DFT results

* Rh (Fm-3m), cleavage along a (111) plane doped with Zn at Rh sites, 1 Zn per 4 primitive in-plane unit cells (planar density 4.0 × 10¹⁴ cm⁻²), electrically neutral cell, fracture plane between layers initially 2.19 Å apart: RPBE on rescaled r²SCAN geometries (remark: not checked against measurements; may be of another magnetic state) change in the work of rigid separation from the pure host value, per zinc atom -0.35 eV, maximum traction under rigid separation (estimated at the r2SCAN peak-traction opening) 27.6 GPa, peak traction change Δσ_max/σ_max,0 relative to the pure crystal (estimated at the r²SCAN peak opening) -7.4 %